Calculated properties

| Crystal | Symmetry | Case | Method | Result |
|---|---|---|---|---|
| triclinic Ta2Nb2AsP7 | P1 | - | DFT-PBEsol | cell volume per atom 15.9 Å3/atom |
| cubic Co3PtAl4 | Im-3m | - | WC | magnetic moment 0.15 μB/atom |
| Mg3ZnO4 | Pmmm | -1% biaxial strain in the (100) plane | DFT (LDA) | ΔE vs. the undeformed cell 2.185 meV/atom; mean in-plane normal stress in the tension-positive convention -3.854 GPa |
| trigonal In2Al4As5P | P3m1 | - | SevenNet-l3i5 (machine-learned potential) | elastic constant C44 24.60 GPa; Poisson's ratio from the Hill-averaged bulk and shear moduli 0.290; hardness (Vickers, empirical estimate) 4.345 GPa; polycrystalline P-wave velocity 4.858 km s⁻¹; aggregate shear-wave velocity V_S 2.643 km s⁻¹; Debye temperature (elastic) 300.3 K |